Calculated properties

We ran r²SCAN on an O atom (bonded to 1 In and 2 Ga; 3.08 Å from the defect) at an O vacancy (charge 0; the missing O was bonded to 2 In and 2 Zn; nearest metals In at 1.3 Å, In at 1.8 Å, Zn at 2.3 Å, Zn at 2.7 Å and Ga at 3.5 Å) in amorphous In-Ga-Zn-O (In:Ga:Zn = 2:1:1) (remark: not checked against measurements; a learned potential made the glass; includes a lasting rearrangement of the glass; with the core hole its sign may differ) and found that its initial-state O 1s binding-energy shift (relative to its element's mean in the defect-free film) is -0.16 eV and its initial-state O 1s binding-energy shift (relative to the same atom without the defect) is -0.12 eV.

When an O atom (bonded to 1 In, 1 Ga and 2 Zn; 3.64 Å from the defect) at interstitial H (charge +1; as a hydroxyl; nearest metals Ga at 2.4 Å, In at 2.6 Å, In at 2.8 Å, Zn at 2.9 Å and Ga at 3.1 Å) in InGaZnO₄ quenched into the amorphous state at 270 K ps⁻¹ is calculated with r²SCAN (remark: not checked against measurements; a learned potential made the glass; without the cell's charged background, about 0.2 eV higher per unit of positive charge; with the core hole its sign may differ), the initial-state O 1s binding-energy shift (relative to its element's mean in the defect-free film) is 0.13 eV and the initial-state O 1s binding-energy shift (relative to the same atom without the defect) is 0.17 eV.

We ran r²SCAN on an O atom (bonded to 1 In, 1 Ga and 2 Zn; 2.52 Å from the defect) at an O vacancy holding two H (charge +2; as one H on metal and a hydroxyl; the missing O was bonded to 3 In and 1 Ga; nearest metals Ga at 1.8 Å, In at 2.3 Å, In at 2.3 Å, In at 2.3 Å and In at 3.5 Å) in amorphous In-Ga-Zn-O (In:Ga:Zn = 5:1:3) (remark: not checked against measurements; a learned potential made the glass; without the cell's charged background, about 0.2 eV higher per unit of positive charge; with the core hole its sign may differ) and found that its initial-state O 1s binding-energy shift (relative to its element's mean in the defect-free film) is 0.29 eV and its initial-state O 1s binding-energy shift (relative to the same atom without the defect) is 0.38 eV.

When an O atom (bonded to 2 Ga and 1 Zn; 2.76 Å from the defect) (the lower in shift of 2 such) at an O vacancy (charge 0; the missing O was bonded to 2 Ga and 2 Zn; nearest metals Ga at 1.4 Å, Ga at 1.6 Å, Zn at 2.1 Å, Zn at 2.6 Å and Ga at 3.4 Å) in a-Ga-Zn-O (cation ratio Ga:Zn = 2:1) is calculated with r²SCAN (remark: not checked against measurements; a learned potential made the glass; with the core hole its sign may differ), the initial-state O 1s binding-energy shift (relative to its element's mean in the defect-free film) is -0.58 eV and the initial-state O 1s binding-energy shift (relative to the same atom without the defect) is -0.01 eV.

We ran r²SCAN on an O atom (bonded to 3 Ga; 2.82 Å from the defect) at interstitial H (charge +1; as a hydroxyl; nearest metals Ga at 2.4 Å, Ga at 2.5 Å, Ga at 2.5 Å, Ga at 2.7 Å and Ga at 2.8 Å) in amorphous Ga2O3 (remark: not checked against measurements; a learned potential made the glass; without the cell's charged background, about 0.2 eV higher per unit of positive charge; with the core hole its sign may differ) and found that its initial-state O 1s binding-energy shift (relative to its element's mean in the defect-free film) is 0.66 eV and its initial-state O 1s binding-energy shift (relative to the same atom without the defect) is 0.11 eV.

When an O atom (bonded to 2 In and 1 Zn; 3.36 Å from the defect) at interstitial H (charge +1; as a hydroxyl; nearest metals Ga at 2.4 Å, Zn at 2.5 Å, Ga at 3.1 Å, In at 3.2 Å and Zn at 3.7 Å) in amorphous In-Ga-Zn oxide (In:Ga:Zn = 3:2:1) is calculated with r²SCAN (remark: not checked against measurements; a learned potential made the glass; without the cell's charged background, about 0.2 eV higher per unit of positive charge; with the core hole its sign may differ), the initial-state O 1s binding-energy shift (relative to its element's mean in the defect-free film) is -0.11 eV and the initial-state O 1s binding-energy shift (relative to the same atom without the defect) is 0.26 eV.

We ran r²SCAN on an O atom (bonded to 2 In and 1 Ga; 3.44 Å from the defect) at an O vacancy (charge +2; the missing O was bonded to 4 In; nearest metals In at 2.0 Å, In at 2.2 Å, In at 2.3 Å, In at 3.0 Å and Ga at 3.2 Å) in a-In-Ga-O (cation ratio In:Ga = 3:1) (remark: not checked against measurements; a learned potential made the glass; without the cell's charged background, about 0.2 eV higher per unit of positive charge; with the core hole its sign may differ) and found that its initial-state O 1s binding-energy shift (relative to its element's mean in the defect-free film) is -0.15 eV and its initial-state O 1s binding-energy shift (relative to the same atom without the defect) is 0.23 eV.

When an O atom (bonded to 1 In and 2 Ga; 3.50 Å from the defect) at interstitial H (charge -1; as a hydroxyl; nearest metals In at 2.5 Å, In at 2.6 Å, In at 2.6 Å, Ga at 2.9 Å and In at 3.0 Å) in amorphous In-Ga-Zn oxide (In:Ga:Zn = 1:2:1) is calculated with r²SCAN (remark: not checked against measurements; a learned potential made the glass; it may ionize in a larger cell; metals trap two of the electrons, and in HSE06 such forms are almost never as stable as charge +1; includes a lasting rearrangement of the glass; without the cell's charged background, about 0.2 eV higher per unit of positive charge; with the core hole its sign may differ), the initial-state O 1s binding-energy shift (relative to its element's mean in the defect-free film) is -0.04 eV and the initial-state O 1s binding-energy shift (relative to the same atom without the defect) is 0.10 eV.